Simulation summary

gallium nitride, lithium-tin pair (Li_Ga–Sn_Ga), charge 0, spin 1/2, about C1 symmetry, nucleus: Ga with 4 N at 1.92 to 1.95 Å, 1.94 Å from the atom with the most spin
functional: DD-PBE0 on HSE06 geometries
e²qQ/h for ⁶⁹Ga: 13.3 MHz
Voronoi spin population of the atom: -0.005 electrons

β-gallium oxide (C2/m), iron-zirconium pair (Fe_Ga–Zr_Ga), charge +1, spin 5/2, on the Ga site with 6 O at a mean 2.00 Å and the Ga site with 6 O at a mean 2.00 Å, about C1 symmetry, nucleus: Ga with 4 O at 1.83 to 1.86 Å, 3.29 Å from the atom with the most spin
functional: PBEsol on HSE06 geometries
e²qQ/h for ⁶⁹Ga: 13.3 MHz
Voronoi spin population of the atom: 0.010 electrons